With LDA, we obtain for Pb-alloyed SrTiO$_{3}$ perovskite with 1 Pb on the Sr sublattice per 8 formula units (stress-free, space group R3, pseudocubic axes a ≤ b ≤ c, single domain at 0 K and fixed strain) (remark: the same calculation in r2SCAN+rVV10 missed its lab check; a very soft mode makes the permittivity uncertain along one axis; the cell is polar, so this may be a frozen ferroelectric's response; omits the quantum motion that keeps real SrTiO3 non-polar) a smallest eigenvalue of the static dielectric tensor of 250, a median eigenvalue of the static permittivity tensor ε$_{s}$ of 342 and a max. principal static k-value of 342.
With r²SCAN+rVV10, we obtain for a metal–ferroelectric–metal stack (P4mm PbZr$_{0.5}$Ti$_{0.5}$O$_{3}$ (001) film, IrAl (001) electrodes with Ir termination, short-circuited) (16 cation planes thick, ending in (Zr,Ti)O2 below and PbO above, ordered alloy, CsCl-type IrAl strained to fit the film, abrupt single-domain model, polarized toward the top interface, planes counted from the interface that the polarization points away from) (remark: not checked against measurements; the electrode is strained by up to 5.7%) an out-of-plane polar shift between the cation and anion sublattices at cation layer 13 of 0.36 Å, an out-of-plane polar shift between the cation and anion sublattices at cation layer 14 of 0.47 Å, an out-of-plane polar shift between the cation and anion sublattices at cation layer 15 of 0.37 Å and an out-of-plane polar shift between the cation and anion sublattices at cation layer 16 of 0.45 Å.
With HSE06 on r²SCAN geometries, we obtain for Br-substituted InGaZnO$_{4}$ (R3m, 2.78% of the O sublattice, 1.4×10²¹ cm⁻³) (Ga and Zn in separate layers, periodic neutral dopants, site beside 1 Ga and 3 Zn, undoped r2SCAN lattice, site symmetry m, no SOC) (remark: this method missed its lab check) an E$_{F}$ relative to the VB edge of 4.348 eV, an energy upshift ΔE of the fundamental absorption edge of 1.365 eV, a conduction-electron optical mass m$_{opt}$ of 0.442 m_e and an unscreened Drude plasma energy of 2.06 eV.
With r²SCAN-D4/SMD//B3LYP-D4, we obtain for H$_{2}$O$_{2}$/HF-mediated oxidation of the Ge-Ge bond of GeH(OH)$_{2}$-GeH$_{3}$ (cluster model for Ge) in water (3 additional explicit waters, 1 M preassociated etchant, alternative (not the lowest) path, multistep oxidation) (remark: this method missed its lab check; ωB97M-V's barriers for Ge and SiGe are far above those from measured etch rates) a Gibbs energy of activation at 25 °C taken as the largest increase from the reactants or any preceding minimum of 91.7 kJ/mol.
Calculations on the Al$_{Si}$-H$_{i}$ associate in zircon-type HfSiO$_{4}$ (defect charge +1, electron spin 1/2, point symmetry ~C1) with DD-PBE0 on HSE06 geometries yield a N↑ − N↓ summed over all Al atoms of 0.00 electrons, a N↑ − N↓ summed over all H atoms of 0.00 electrons, a N↑ − N↓ summed over all Hf atoms of -0.02 electrons, a N↑ − N↓ summed over all O atoms of 1.02 electrons and a N↑ − N↓ summed over all Si atoms of 0.00 electrons.
Calculations on CH$_{3}$CCH$_{3}$(ads) → CH$_{3}$CCH$_{2}$(ads) + H(ads) on tetragonal MoSi$_{2}$(110) (Mo/Si termination) with RPBE//rev-vdW-DF2 yield an activation barrier relative to the adsorbed reactant of 0.62 eV.
Calculations on the reaction Ge-Se + H2O → Ge-OH + H-Se of one molecule with one Ge-Se bond in GeSe in the amorphous state (at one 2.47 Å bond picked as typical, with the attacked Ge bonded to 2 Se and 2 Ge, and the leaving Se to 3 Ge at angles of 111° and 116° to the bond) with rev-vdW-DF2 on r²SCAN+rVV10 geometries (remark: barely checked against measurements; a learned potential made the glass; probably about 0.2 eV too low, to judge by coupled cluster on molecules) yield a TS energy (relative to the isolated molecule and bare glass) of 1.41 eV and a transition-state energy above the molecule's lowest state beside the bond of 1.58 eV.
Calculations on the aqueous cleavage of the Si-N bond of Si(CH2SiH3)(OH)2-NHSiH3 (a cluster model of SiCN) by F⁻ with NH4⁺ (3 further explicit waters, etchant at 1 mol/L, its parts already together, associative path) with ωB97M-V/C-PCM//B3LYP-D4 (remark: this method missed its lab check; ωB97M-V's Si-N barriers are far below those from measured etch rates) yield a Gibbs energy of activation at 25 °C taken as the largest increase from the reactants or any preceding minimum of 55.6 kJ/mol and a log10 of the Eyring rate constant per bond (s⁻¹) at 25 °C and 1 M preassociated etchant of 3.0.